Mo3Al2C (P4132) by TM => average DOS within approximately ±0.4 eV of the Fermi level 0.663 states/eV per atom